First-principles data

## clean Ru(0001) surface, HfCl4 adsorbed on a full inhibitor layer of N,N-dimethylaniline (bound by PhNMe2 → C8H10N* + ½ H2; 1.9 per nm²), less one molecule per cell,, 1.57 nm² supercell
r2SCAN+rVV10 results
shortest distance from the molecule's Hf to the surface's Ru: 2.50 Å
shortest distance from the molecule's Cl to the surface's Ru: 2.49 Å
height of the precursor's Hf above the undisturbed layer's top heavy atom: -1.0 Å
net Bader charge of the adsorbed molecule: -0.57 e